Computed values

compound & symmetry & system & method & remark & result \\
\hline
gas-phase reaction SiMe3(O2CH) → SiHMe3 + CO2 & - & - & ωB97M-V//PBE0-D3(BJ) & not checked against measurements & reaction enthalpy change, ΔH_rxn (298 K) 87.9 kJ/mol; Gibbs free energy of reaction at 298 K and 1 bar 47 kJ/mol; Gibbs free energy of reaction at 500 K and 1 bar 19 kJ/mol; Gibbs free energy of reaction at 700 K and 1 bar -9 kJ/mol \\
fluorite PtAl2(110) slab carrying one H adatom per surface supercell & - & surface area per cell: 148 Å² & DFT (r2SCAN) & - & average Al-H bonding distance, added atoms to substrate atoms 1.79 Å \\
single chlorine atom on the (111) face of nickel & - & - & transition-state theory on r2SCAN+rVV10 with RPBE's prefactor & this method missed its lab check on barriers & hop frequency per pathway in the easiest direction at 25 °C 2.4e+09 s⁻¹; hop frequency per pathway in the easiest direction at 100 °C 1e+10 s⁻¹; hop frequency per pathway in the easiest direction at 250 °C 5.2e+10 s⁻¹; hop frequency per pathway in the easiest direction at 400 °C 1.3e+11 s⁻¹ \\
the gas-phase dissociative ionization e⁻ + CoHCl → CoH⁺ + Cl + 2 e⁻ & - & - & CCSD(T)//ωB97X-D3(BJ) & not checked against measurements & Eth (thermochemical, 0 K) 12.01 eV \\
amorphous InGaZnO4 & - & O atom (bonded to 1 In and 2 Ga; 2.13 Å from the defect) at an O vacancy (charge +2; the missing O was bonded to 3 In and 1 Ga; nearest metals In at 2.2 Å, Ga at 2.2 Å, In at 2.4 Å, In at 2.9 Å and Zn at 3.5 Å) & LAK on r2SCAN geometries & such values missed their lab check; a learned potential made the glass & C_Q(¹⁷O) 5.00 MHz \\
B-tantalum pentoxide & - & substitutional La on the Ta site & DD-RSH-CAM & - & highest stable defect charge state 4 e; q_min (lowest stable charge state) -2 e \\
the gas-phase dissociative ionization e⁻ + CClI2 → CClI + I⁺ + 2 e⁻ & - & - & r2SCAN-D4//ωB97X-D3(BJ) & not checked against measurements & Eth (thermochemical, 0 K) 12.28 eV \\
diffusion of the Al vacancy in bulk IrAl & - & - & DFT (PBEsol) & the same calculation in r2SCAN missed its lab check & migration barrier Em 2.45 eV \\
zinc-blende GeSi & F-43m & Cu on Ge's site, ordered model, charge -1 & DFT (r2SCAN) & rough, as its electronic state depends on the k-points; sensitive to a small gap between the defect's levels & on-site force constant of Cu along the softest direction 7.0 eV/Å²; middle eigenvalue of the on-site force-constant matrix of Cu 10.3 eV/Å²; on-site IFC of Cu (stiffest axis) 10.6 eV/Å² \\
gas-phase reaction Zr(MeCp)(NEt2)3 → Zr(MeCp)(NEt2)2 + NEt2 & - & - & a collision-limit estimate on PBE0-D3(BJ) & not checked against measurements & maximum possible log10 k∞ at 200 °C, k∞ in s⁻¹ -14.6; maximum possible log10 k∞ at 300 °C, k∞ in s⁻¹ -8.4; maximum possible log10 k∞ at 400 °C, k∞ in s⁻¹ -4.1 \\
4H-SiC & P63mc & B on Si's site next to interstitial O, 4H polytype, charge 0, spin 1/2, on the hexagonal site of Si, about C1 symmetry, nucleus: C with 1 O at 1.44 Å and 3 Si at 1.86 to 1.88 Å, 3.62 Å from the atom with the most spin & r2SCAN on HSE06 geometries & - & spin density integrated over the atom's Voronoi cell 0.025 electrons \\
amorphous ternary oxide containing indium and gallium in a mole ratio of 3 to 1 & - & O atom (bonded to 4 In; 3.58 Å from the defect) at interstitial H (charge -1; as a hydroxyl; nearest metals Ga at 2.4 Å, Ga at 2.5 Å, In at 2.7 Å, Ga at 2.8 Å and In at 3.0 Å) & DFT (r2SCAN) & not checked against measurements; a learned potential made the glass; it may ionize in a larger cell; metals trap two of the electrons, and in HSE06 such forms are almost never as stable as charge +1; includes a lasting rearrangement of the glass; without the cell's charged background, about 0.2 eV higher per unit of positive charge; with the core hole its sign may differ & initial-state O 1s core-level shift (CLS) from the mean O binding energy in the defect-free film 0.08 eV; initial-state ΔBE(O 1s) vs. the same atom without the defect -0.31 eV \\
a-InGaZnO (In:Ga:Zn = 3:1:1) & - & In atom (bonded to 6 O; 3.70 Å from the defect) at an O vacancy (charge +2; the missing O was bonded to 2 In, 1 Ga and 1 Zn; nearest metals Zn at 2.1 Å, In at 2.5 Å, In at 2.5 Å, Ga at 2.7 Å and In at 3.5 Å) & HSE06 on r2SCAN geometries & such values missed their lab check, which had only other elements; a learned potential made the glass; includes a lasting rearrangement of the glass & ¹¹⁵In nuclear quadrupole coupling constant (C_Q) -169 MHz \\
Mo(110) clean surface & - & reaction WCl4* → WCl3* + Cl* (further dissociation; following WCl5 → WCl4* + Cl*; the grafted W is bonded to four Mo of the surface), 1.12 nm² simulation cell & r2SCAN+rVV10 & - & qB(reacting W, TS) 0.73 e; qB(reacting Cl, TS) -0.64 e \\
amorphous SiO2 with 4.1 OH per nm² & - & Hf(NO3)4 adsorbed on a full inhibitor layer of acetic acid (bound by AcOH + OH* → C2H3O2* + H2O; 3.4 per nm²), 1.45 nm² cell & transition-state theory on HSE06-D3(BJ)//r2SCAN+rVV10 & not checked against measurements; one patch of a glass that a learned potential made; the slab has a lower form; with estimated vibrations & Arrhenius E_des for intact molecular desorption at 250 °C 1.28 eV; 150 °C rate constant for desorption as the intact molecule, as log10(k/s⁻¹) 5.2; 250 °C rate constant for desorption as the intact molecule, as log10(k/s⁻¹) 8.2; 350 °C rate constant for desorption as the intact molecule, as log10(k/s⁻¹) 10.1 \\
SiH4 adsorbed on Si-terminated C54-TiSi2(111) & - & - & RPBE//rev-vdW-DF2 & the same calculation in rev-vdW-DF2 missed its lab check; a pose with a barely broken bond is lower; some starts fell apart, so it may be short-lived & adsorption energy, with more negative values meaning stronger binding 0.10 eV \\
oxidation of the Si-Sn bond in the SiGeSn cluster model Si(OH)3-SnH3 by aqueous peracetic acid & - & with 3 extra explicit solvent waters and 1 molar etchant, an alternative (concerted oxidation) to the lowest-lying pathway found & r2SCAN-D4/SMD//B3LYP-D4 & this method missed its lab check & ΔG‡(25 °C, largest rise from reactants or any earlier minimum) 83.7 kJ/mol \\
MgO & Fm-3m & B on Mg's site, in its lowest form at each charge & hybrid DFT (HSE06) & not checked against measurements & relaxation volume ΔV_rel of the +1 charge state, Fermi energy at the valence band edge 3.5 Å3; Ω_rel for q = +1 with EF at the conduction-band minimum 13.8 Å3; slope of defect formation energy vs. (001) biaxial tensile strain, charge state +1, Fermi level at VBM -49 meV/%; lowest slope of formation energy vs. tensile strain among defect orientations, uniaxial stress along [110], charge +1, Fermi level at the valence band maximum -45 meV/%; upper limit over orientations of the formation energy vs. tensile strain slope, uniaxial stress along [110], charge +1, Fermi energy at the valence band edge -2 meV/% \\
Hf(NMe2)4 adsorbed on bare CoSi2(111), ending in a Si-Co-Si trilayer & - & molecular adsorption, coverage 0.91 nm⁻² & vdW-DF2 & - & min. d(N–Si), adsorbate N to surface Si 1.92 Å \\
single platinum atom on the (0001) face of cobalt & - & without surface reaction & r2SCAN+rVV10 & this method missed its lab check & energy gain on adsorption of an isolated atom, E(slab) + E(free atom) − E(adatom/slab) 5.37 eV \\
B-substituted wurtzite GaN (25% cation-site substitution) & - & unstressed, one Ga36B12N48 SQS, uniform polarity inversion across the flat-layer hexagonal state & DFT (r2SCAN) & the same calculation in r2SCAN+rVV10 missed its lab check; real films switch at far lower fields & intrinsic coercive field from the maximum slope of the switching path, forward 28.5 MV/cm; backward intrinsic coercive field (maximum-slope estimate from the switching path) 30.6 MV/cm \\
the reaction SiClN(C(CH3)(NCH(CH3)2))(CH(CH3)2)* → iPr-amd* + SiCl* on Ni-terminated δ-Ni2Si(100) (axes b < a < c) & - & iPr-amd: N,N'-diisopropylacetamidinate & harmonic transition-state theory on RPBE//rev-vdW-DF2 & - & decadic logarithm of the forward rate coefficient in s⁻¹ at 200 °C 4.0; decadic logarithm of the forward rate coefficient in s⁻¹ at 300 °C 5.5; decadic logarithm of the forward rate coefficient in s⁻¹ at 400 °C 6.5; log10 of the reverse rate constant in s⁻¹ at 300 °C, per site at unit coverages 4.4 \\
HF + Zr(OH)3(OHf(OH)3) → HfF(OH)3 + Zr(OH)4 (in water) & - & non-ionized species at 1 mol·L⁻¹ in pure water, solvent not modeled explicitly & LC-ωPBE-D3(BJ)/SMD//B3LYP-D4 & checked against only a few measurements; the continuum hydrates HF too weakly & ΔG at 25 °C -54.0 kJ/mol \\
Ni on Se's site in free-standing monolayer 2H-WSe2 & - & - & rev-vdW-DF2 & - & most stable charge state for EF at midgap 0.00 e \\